monolayer bismuth telluride on an antimony (0001) electrode by r²SCAN+rVV10 with HSE06 band edges (remark: this method failed a lab check: a barrier's change between two contacts, against spectra) → hole barrier height 1.28 eV
junction between In$_{x}$Ga$_{1-x}$As (x = 0.125) and aluminum arsenide grown on In$_{0.125}$Ga$_{0.875}$As(001) by HSE06 + SOC → conduction band discontinuity ΔE$_{c}$ (positive if higher in AlAs) 0.312 eV, valence band discontinuity ΔE$_{v}$ (positive if higher in In$_{0.125}$Ga$_{0.875}$As) 0.570 eV, theoretical band gap E$_{g}$ of In$_{0.125}$Ga$_{0.875}$As 1.05 eV, theoretical band gap E$_{g}$ of AlAs 1.93 eV
MgZr$_{3}$O (#221) by r2SCAN → elastic shear modulus 24 GPa, E 68 GPa
hexagonal carbon (0001)/molybdenum trioxide (100) Schottky contact by r²SCAN+rVV10 with HSE06 band edges (remark: this method failed a lab check: a barrier's change between two metals on one substrate) → electron barrier height 0.315 eV, hole barrier height 2.89 eV
barium cerate (010) covered by calcium telluride (100) by r²SCAN+rVV10 → work of separation W$_{sep}$ 0.921 J m-2, closest atomic contact across the interface 2.39 angstrom, interface dipole (ID) 3.25 eV
CuSi$_{2}$N$_{3}$ (#36) by r²SCAN+rVV10 → enthalpy of formation -0.9 eV per atom
tin selenide (010) [Cmcm] covered by aluminum nitride (10$\bar{1}$0) by r²SCAN+rVV10 → work of separation W$_{sep}$ 1.03 J m-2, closest atomic contact across the interface 2.24 angstrom, interface dipole (ID) 0.107 eV
aluminum (001) on magnesium aluminate (001) by r²SCAN+rVV10 → interfacial distance 2.19 angstrom